First-principles data

Crystal & Symmetry & System & Method & Remark & Result \\
\hline
CoPt2NiSi4 & Pm & -3% uniaxial strain along [001] & r²SCAN & - & density of electronic states g(E) within roughly 0.2 eV on either side of the Fermi level 0.243 states/eV per atom \\
L12 Rh$_3$Ti & - & lattice fixed to that of HfRh$_3$ & GGA-PBE & - & density of electronic states g(E) within roughly 0.2 eV on either side of the Fermi level 1.036 states/eV per atom; average band velocity magnitude at E$_F$ 3.668 10⁵ m/s \\
Au3Sn & Fm-3m & - & WC & - & density of electronic states g(E) within roughly 0.2 eV on either side of the Fermi level 0.198 states/eV per atom \\
Mn4N & P-43m & - & GGA-PBE & doubtful & density of electronic states g(E) within roughly 0.2 eV on either side of the Fermi level 1.274 states/eV per atom \\
FeSbAsS & P4/nmm & - & r²SCAN & - & density of electronic states g(E) within roughly 0.2 eV on either side of the Fermi level 0.403 states/eV per atom; spin polarization near E$_F$ -2.22 %; highest spin magnetic moment among all atomic sites 2.585 μB \\
bismuth antimonide (BiSb) & P6$_3$mc & - & GGA-PBEsol & doubtful & density of electronic states g(E) within roughly 0.2 eV on either side of the Fermi level 0.319 states/eV per atom \\
PtCoB2 & I-4m2 & +0.5% biaxial strain in the (001) plane & r²SCAN & - & density of electronic states g(E) within roughly 0.2 eV on either side of the Fermi level 0.259 states/eV per atom \\
GeSn$_7$ & P$\bar{4}$3m & uniaxial strain ∥ [110]: +0.8% & PBEsol+D3(BJ) & - & density of electronic states g(E) within roughly 0.2 eV on either side of the Fermi level 0.079 states/eV per atom \\
In$_3$Cu & Immm & - & r2SCAN+rVV10 & - & density of electronic states g(E) within roughly 0.2 eV on either side of the Fermi level 0.359 states/eV per atom \\
AlGaNSb & P$\bar{6}$m2 & - & WC & - & density of electronic states g(E) within roughly 0.2 eV on either side of the Fermi level 0.509 states/eV per atom; average band velocity magnitude at E$_F$ 3.765 10⁵ m/s \\
AlLa$_6$Mg & P4/mmm & under uniaxial strain of +3% in the [001] direction, other dimensions fixed & PW91 & - & density of electronic states g(E) within roughly 0.2 eV on either side of the Fermi level 1.348 states/eV per atom \\
ReMgSrBaO$_6$ & F$\bar{4}$3m & under uniaxial strain of +1.5% in the [001] direction, other dimensions fixed & GGA-PBE & - & density of electronic states g(E) within roughly 0.2 eV on either side of the Fermi level 0.394 states/eV per atom; spin polarization near E$_F$ 80.03 %; highest spin magnetic moment among all atomic sites 0.733 μB; strain energy 1.572 meV per atom; applied uniaxial stress (σ > 0 for tension) 2.859 GPa \\